amorphous 1:3:2 indium-gallium-zinc oxide, Ga atom (bonded to 4 O at 1.83 to 1.85 Å), pristine structure from quench run 3 by r2SCAN meta-GGA (remark: such values missed their lab check; a learned potential made the glass) → quadrupole coupling C_Q of ⁷¹Ga 15.9 MHz, field-gradient asymmetry η 0.45
underdense amorphous InGaZnO4 of density 4.75 g/cm³, Ga atom (bonded to 5 O at 1.83 to 2.15 Å), pristine structure from quench run 7 by r2SCAN with semicore states (remark: such values missed their lab check; a learned potential made the glass) → quadrupole coupling C_Q of ⁷¹Ga 11.0 MHz
amorphous gallium zinc oxide with an atomic Ga:Zn ratio of 1:1, Ga atom (bonded to 4 O at 1.81 to 1.92 Å), pristine structure from quench run 1 by r2SCAN meta-GGA (remark: such values missed their lab check; a learned potential made the glass) → quadrupole coupling C_Q of ⁷¹Ga -19.9 MHz, field-gradient asymmetry η 0.38
Ga2O3 in the amorphous phase, Ga atom (neighbours O at 1.92, 1.94, 1.98 and 2.02 Å; H at 1.58 Å; nearest metal Ga at 3.00 Å; 1.58 Å from the defect) at interstitial H (charge -1; as H on metal; nearest metals Ga at 1.6 Å, Ga at 2.5 Å, Ga at 2.6 Å, Ga at 2.8 Å and Ga at 3.7 Å) by r2SCAN meta-GGA (remark: such values missed their lab check; a learned potential made the glass; usually not the lowest form at this charge; includes a lasting rearrangement of the glass) → quadrupole coupling C_Q of ⁷¹Ga -34.3 MHz, field-gradient asymmetry η 0.58
amorphous 3:1:1 indium-gallium-zinc oxide, Ga atom (bonded to 4 O; 3.00 Å from the defect) at an O vacancy holding one H (charge +1; as H on metal; the missing O was bonded to 2 In and 2 Zn; nearest metals Zn at 1.8 Å, In at 2.2 Å, Zn at 2.6 Å, In at 3.1 Å and Ga at 3.1 Å) by r2SCAN meta-GGA (remark: such values missed their lab check; a learned potential made the glass) → quadrupole coupling C_Q of ⁷¹Ga -17.5 MHz, field-gradient asymmetry η 0.76
amorphous 1:2:1 indium-gallium-zinc oxide, Ga atom (neighbours O at 1.80, 1.85 and 1.86 Å; H at 1.58 Å; nearest metal Zn at 2.98 Å; 1.58 Å from the defect) at an O vacancy holding one H (charge -1; as H on metal; the missing O was bonded to 3 Ga; nearest metals Ga at 1.4 Å, Zn at 2.0 Å, Ga at 2.3 Å, Zn at 3.0 Å and Ga at 3.2 Å) by LAK on r2SCAN geometries (remark: such values missed their lab check; a learned potential made the glass; metals trap two of the electrons, and in HSE06 such forms are almost never as stable as charge +1) → quadrupole coupling C_Q of ⁷¹Ga 9.7 MHz, field-gradient asymmetry η 0.69
amorphous 1:4:1 indium-gallium-zinc oxide, Ga atom (bonded to 4 O; 3.18 Å from the defect) at an O vacancy (charge 0; the missing O was bonded to 1 In and 2 Ga; nearest metals In at 1.1 Å, Ga at 1.5 Å, Ga at 3.2 Å, Ga at 3.3 Å and Ga at 3.4 Å) by r2SCAN meta-GGA (remark: such values missed their lab check; a learned potential made the glass; includes a lasting rearrangement of the glass) → quadrupole coupling C_Q of ⁷¹Ga 22.0 MHz, field-gradient asymmetry η 0.38
amorphous gallium zinc oxide with an atomic Ga:Zn ratio of 5:1, Ga atom (bonded to 4 O; 3.43 Å from the defect) at an O vacancy holding two H (charge 0; as two H on metals; the missing O was bonded to 3 Ga; nearest metals Ga at 1.6 Å, Ga at 2.0 Å, Ga at 2.1 Å, Ga at 3.5 Å and Ga at 3.5 Å) by LAK on r2SCAN geometries (remark: such values missed their lab check; a learned potential made the glass) → quadrupole coupling C_Q of ⁷¹Ga -21.8 MHz
amorphous indium gallium oxide with an atomic In:Ga ratio of 1:5, Ga atom (bonded to 5 O; 3.52 Å from the defect) at interstitial H (charge +1; as a hydroxyl; nearest metals In at 2.4 Å, Ga at 2.5 Å, In at 2.6 Å, Ga at 3.0 Å and Ga at 3.4 Å) by r2SCAN meta-GGA (remark: such values missed their lab check; a learned potential made the glass) → quadrupole coupling C_Q of ⁷¹Ga -12.3 MHz, field-gradient asymmetry η 0.81
amorphous 2:2:1 indium-gallium-zinc oxide, Ga atom (bonded to 4 O; 3.80 Å from the defect) at interstitial H (charge +1; as a hydroxyl; nearest metals In at 2.6 Å, In at 2.8 Å, In at 2.9 Å, In at 3.0 Å and Ga at 3.1 Å) by HSE06 on r2SCAN geometries (remark: such values missed their lab check; a learned potential made the glass) → quadrupole coupling C_Q of ⁷¹Ga 19.8 MHz
amorphous Ga-Zn oxide (Ga:Zn = 2:1), Ga atom (bonded to 4 O at 1.80 to 1.88 Å), defect-free, quenched sample 1 by r2SCAN meta-GGA (remark: such values missed their lab check; a learned potential made the glass) → quadrupole coupling C_Q of ⁷¹Ga 15.0 MHz, field-gradient asymmetry η 0.48
amorphous indium gallium oxide with an atomic In:Ga ratio of 3:1, Ga atom (bonded to 6 O at 1.92 to 2.25 Å), pristine structure from quench run 4 by LAK on r2SCAN geometries (remark: such values missed their lab check; a learned potential made the glass; the sign means little, as η is near 1) → quadrupole coupling C_Q of ⁷¹Ga -8.1 MHz
amorphous 2:1:2 indium-gallium-zinc oxide, Ga atom (bonded to 5 O; to 4 O without the defect; 3.66 Å from the defect) at an O vacancy (charge +2; the missing O was bonded to 2 In, 1 Ga and 1 Zn; nearest metals Zn at 1.9 Å, Ga at 2.0 Å, In at 2.4 Å, In at 2.6 Å and Ga at 3.3 Å) by r2SCAN meta-GGA (remark: such values missed their lab check; a learned potential made the glass) → quadrupole coupling C_Q of ⁷¹Ga -19.4 MHz, field-gradient asymmetry η 0.43
amorphous 1:3:6 indium-gallium-zinc oxide, Ga atom (bonded to 4 O; 3.14 Å from the defect) at interstitial H (charge -1; as a hydroxyl; nearest metals Ga at 2.4 Å, Zn at 2.6 Å, In at 2.7 Å, In at 2.7 Å and Zn at 3.0 Å) by HSE06 on r2SCAN geometries (remark: such values missed their lab check; a learned potential made the glass; metals trap two of the electrons, and in HSE06 such forms are almost never as stable as charge +1) → quadrupole coupling C_Q of ⁷¹Ga 22.0 MHz
amorphous In-Ga-Zn oxide (In:Ga:Zn = 4:1:1), Ga atom (bonded to 5 O; 3.16 Å from the defect) at interstitial H (charge -1; as H on metal; nearest metals Zn at 1.6 Å, In at 1.8 Å, In at 3.0 Å, Ga at 3.2 Å and In at 3.2 Å) by HSE06 on r2SCAN geometries (remark: such values missed their lab check; a learned potential made the glass; usually not the lowest form at this charge) → quadrupole coupling C_Q of ⁷¹Ga -18.9 MHz
amorphous 4:2:3 indium-gallium-zinc oxide, Ga atom (bonded to 4 O; 3.68 Å from the defect) at an O vacancy holding one H (charge -1; as H on metal; the missing O was bonded to 3 In; nearest metals In at 1.4 Å, In at 2.1 Å, In at 2.3 Å, Zn at 2.9 Å and Zn at 3.3 Å) by LAK on r2SCAN geometries (remark: such values missed their lab check; a learned potential made the glass; it may ionize in a larger cell; metals trap two of the electrons, and in HSE06 such forms are almost never as stable as charge +1; the sign means little, as η is near 1) → quadrupole coupling C_Q of ⁷¹Ga 15.9 MHz
amorphous 2:1:1 indium-gallium-zinc oxide, Ga atom (bonded to 5 O; 2.77 Å from the defect) at an O vacancy holding two H (charge 0; as two H on metals; the missing O was bonded to 2 Ga and 1 Zn; nearest metals Ga at 1.9 Å, Zn at 1.9 Å, Ga at 2.2 Å, Ga at 2.8 Å and In at 3.6 Å) by LAK on r2SCAN geometries (remark: such values missed their lab check; a learned potential made the glass; includes a lasting rearrangement of the glass; the sign means little, as η is near 1) → quadrupole coupling C_Q of ⁷¹Ga 8.0 MHz
amorphous gallium zinc oxide with an atomic Ga:Zn ratio of 1:2, Ga atom (bonded to 4 O; 3.04 Å from the defect) at an O vacancy holding two H (charge +2; as one H on metal and a hydroxyl; the missing O was bonded to 2 Ga and 1 Zn; nearest metals Ga at 1.8 Å, Ga at 1.9 Å, Zn at 2.3 Å, Zn at 2.7 Å and Zn at 3.6 Å) by HSE06 on r2SCAN geometries (remark: such values missed their lab check; a learned potential made the glass) → quadrupole coupling C_Q of ⁷¹Ga 12.4 MHz
amorphous 2:1:3 indium-gallium-zinc oxide, Ga atom (neighbours O at 1.86, 1.89, 1.89 and 1.93 Å; H at 1.82 Å; nearest metal Zn at 2.87 Å; 1.82 Å from the defect) at an O vacancy holding two H (charge +2; as one H on metal and a hydroxyl; the missing O was bonded to 1 In and 3 Zn; nearest metals Zn at 1.7 Å, Zn at 2.2 Å, Zn at 2.2 Å, In at 2.5 Å and Zn at 3.0 Å) by HSE06 on r2SCAN geometries (remark: such values missed their lab check; a learned potential made the glass) → quadrupole coupling C_Q of ⁷¹Ga -10.1 MHz, field-gradient asymmetry η 0.53
amorphous indium gallium oxide with an atomic In:Ga ratio of 1:1, Ga atom (neighbours O at 1.84, 2.00, 2.00 and 2.05 Å; H at 1.64 Å; nearest metal In at 3.29 Å; 1.64 Å from the defect) at an O vacancy holding one H (charge -1; as H on metal; the missing O was bonded to 1 In and 2 Ga; nearest metals In at 1.5 Å, Ga at 1.7 Å, Ga at 2.7 Å, Ga at 3.5 Å and In at 3.7 Å) by r2SCAN meta-GGA (remark: such values missed their lab check; a learned potential made the glass; metals trap two of the electrons, and in HSE06 such forms are almost never as stable as charge +1) → quadrupole coupling C_Q of ⁷¹Ga 13.3 MHz, field-gradient asymmetry η 0.75
amorphous 1:1:2 indium-gallium-zinc oxide, Ga atom (bonded to 4 O; 3.60 Å from the defect) at interstitial H (charge -1; as a hydroxyl; nearest metals Ga at 2.4 Å, In at 2.6 Å, Zn at 2.9 Å, Ga at 3.1 Å and Ga at 3.3 Å) by HSE06 on r2SCAN geometries (remark: such values missed their lab check; a learned potential made the glass; metals trap two of the electrons, and in HSE06 such forms are almost never as stable as charge +1; includes a lasting rearrangement of the glass; the sign means little, as η is near 1) → quadrupole coupling C_Q of ⁷¹Ga -20.4 MHz